We ran r2SCAN meta-GGA on ZrAu2Al [P63/mmc] (biaxially strained by -0.8% in the (0001) plane) and found that its out-of-plane strain ε⊥ for the (0001) orientation is 0.834 %. We ran r2SCAN meta-GGA on NaUO4 [R-3m] (+3.6% biaxial strain in the (0001) plane) and found that its out-of-plane strain ε⊥ for the (0001) orientation is -3.620 %. When Hg3Zn4Te7 [R3m] (biaxially strained by -1.5% in the (0001) plane) is calculated with r2SCAN meta-GGA, the out-of-plane strain ε⊥ for the (0001) orientation is 1.009 %. We ran HSE06 hybrid DFT on SnPbMg2Se2Te2 [P3m1] (biaxially strained by -3% in the (0001) plane) and found that its out-of-plane strain ε⊥ for the (0001) orientation is 1.811 %. We ran r2SCAN meta-GGA on PtNiCu2Al6 [P3m1] (biaxially strained by +0.5% in the (0001) plane) and found that its out-of-plane strain ε⊥ for the (0001) orientation is -0.206 %. When SrAuAs [P-6m2] (biaxially strained by +1.6% in the (0001) plane) is calculated with r2SCAN meta-GGA, the out-of-plane strain ε⊥ for the (0001) orientation is -0.918 %. We ran HSE06 hybrid DFT on Na2ZrSeO6 [R-3] (+2% biaxial strain in the (0001) plane) and found that its out-of-plane strain ε⊥ for the (0001) orientation is -1.298 %. When YIn5AlN7 [R3m] (biaxially strained by -1% in the (0001) plane) is calculated with r2SCAN meta-GGA, the out-of-plane strain ε⊥ for the (0001) orientation is 0.504 %. We ran r2SCAN meta-GGA on V3FeAl2C2 [P3m1] (-1% biaxial strain in the (0001) plane) and found that its out-of-plane strain ε⊥ for the (0001) orientation is 0.650 %. We ran r²SCAN+D3(BJ) on ZrSe2O6 [P-3m1] (biaxially strained by +3% in the (0001) plane) and found that its out-of-plane strain ε⊥ for the (0001) orientation is -4.398 %. When MgLa2ZrO6 [R-3] (+0.5% biaxial strain in the (0001) plane) is calculated with HSE06 hybrid DFT, the out-of-plane strain ε⊥ for the (0001) orientation is -0.319 %. We ran r2SCAN meta-GGA on Pb4SnS2Se3 [R-3m] (+1% biaxial strain in the (0001) plane) and found that its out-of-plane strain ε⊥ for the (0001) orientation is -1.037 %. When Mg2CdZnS4 [P3m1] (biaxially strained by +2.4% in the (0001) plane) is calculated with HSE06 hybrid DFT, the out-of-plane strain ε⊥ for the (0001) orientation is -1.908 %. We ran r2SCAN meta-GGA on ordered Si0.5Sn0.5 [P3m1] (biaxially strained by -0.75% in the (0001) plane) and found that its out-of-plane strain ε⊥ for the (0001) orientation is 0.296 %. When Ta2N [P-31m] (biaxially strained by -1.5% in the (0001) plane) is calculated with r2SCAN meta-GGA, the out-of-plane strain ε⊥ for the (0001) orientation is 1.411 %. When Au4In3Sb3 [P3m1] (biaxially strained by +1% in the (0001) plane) is calculated with r2SCAN meta-GGA, the out-of-plane strain ε⊥ for the (0001) orientation is -1.072 %. We ran r2SCAN meta-GGA on BaPb3 [R-3m] (biaxially strained by +0.8% in the (0001) plane) and found that its out-of-plane strain ε⊥ for the (0001) orientation is -0.457 %. We ran DFT (PBEsol) on Ti3VCrN5 [R3m] (biaxially strained by -1% in the (0001) plane) and found that its out-of-plane strain ε⊥ for the (0001) orientation is 0.827 %. We ran DFT (PBEsol) on MnO [R-3m] (biaxially strained by -1.2% in the (0001) plane) (remark: doubtful) and found that its out-of-plane strain ε⊥ for the (0001) orientation is 1.389 %. When Sn4Si3 [R3m] (biaxially strained by +2% in the (0001) plane) is calculated with r2SCAN meta-GGA, the out-of-plane strain ε⊥ for the (0001) orientation is -0.894 %. When InGaAl5P7 [R3m] (+1% biaxial strain in the (0001) plane) is calculated with HSE06 hybrid DFT, the out-of-plane strain ε⊥ for the (0001) orientation is -0.507 %. When Hg5SSeTe3 [R3m] (biaxially strained by -1.6% in the (0001) plane) is calculated with r2SCAN meta-GGA, the out-of-plane strain ε⊥ for the (0001) orientation is 1.377 %. We ran DFT (PBEsol) on TiCo7 [P-6m2] (-0.75% biaxial strain in the (0001) plane) (remark: doubtful) and found that its out-of-plane strain ε⊥ for the (0001) orientation is 0.463 %. When La5ZnPb3 [P63/mcm] (-0.8% biaxial strain in the (0001) plane) is calculated with r2SCAN meta-GGA, the out-of-plane strain ε⊥ for the (0001) orientation is 0.839 %.